A S$_{N}$ center in In$_2$NP (R3m) (1/7 substitution) was studied in r²SCAN, where its lattice parameter a equals 3.915 Å, its lattice parameter c equals 19.19 Å, its average distance from the dopant site to its 4 nearest neighbors equals 2.672 Å and its volumetric strain based on volume per atom equals 4.045 %.

The (010) facet of Ba$_2$Sn (Pnma) (film 11.1 angstroms in thickness) was studied in r²SCAN, where its theoretical lowest direct bandgap equals 0.376 eV.

A slab cut parallel to the (100) plane of ZrO$_2$ (about 7 Å thick, with selenium in place of the outermost oxygen) was studied in HSE06@PBE (remark: doubtful: the step to a band edge, which was taken from another method's bands, may not hold here), where its electron affinity χ equals 4.58 eV.

Within revPBE, ZrTaN$_2$ (P$\bar{6}$m2) is found to have an electronic density of states near the Fermi level (within about 0.4 eV) of 0.358 states/eV per atom.

A Se$_{N}$ center in TiN (I4/mmm) (-0.75% (001) epitaxial strain, dopant fraction 1/16) was studied in PET-OMAD-S (machine-learned potential), where its substitution energy E$_{sub}$ equals 5.66 eV.

Within LDA, a free-standing 2D crystal of GeAsSe (Pnna) (layer count 1) is found to have an electron affinity χ of 3.67 eV.

Within GGA-PBEsol, a Pb$_{Bi}$ center in Mn$_2$SbBi (P$\bar{6}$m2) (25% Pb substitution) is found to have an electronic density of states near the Fermi level (within about 0.4 eV) of 0.561 states/eV per atom, a spin polarisation of the electronic states near the Fermi level of -8.17 %, a net spin magnetic moment per cell of 27.05 μB and a maximum site-projected spin moment of 3.595 μB.

Within rVV10, Ta substituting for Nb in NbWS4 (P-6m2) (1 in 4) is found to have a lattice parameter a of 3.291 Å, a lattice parameter c of 12.34 Å, an average distance from the dopant site to its 6 nearest neighbors of 2.478 Å and a volumetric strain based on volume per atom of 0.060 %.

The (311) facet of Rh (Fm$\bar{3}$m) (film 6.8 angstroms in thickness) was studied in r²SCAN+rVV10 (remark: doubtful: it includes the strain energy of another functional's geometry), where its surface formation energy equals 3.02 J/m².

A free-standing 2D crystal of ZrNBr was studied in GGA-PBE, where its IP equals 6.33 eV.

Within HSE06@PBE, a free-standing 2D crystal of ZrSSe (C2/m) (2L) is found to have an IP of 6.39 eV.

The (001) facet of Li$_2$AgSn$_2$ (I4$_1$/amd) (film 5.0 angstroms in thickness) was studied in PET-MAD-S 1.6 (machine-learned potential), where its surface formation energy equals 0.95 J/m².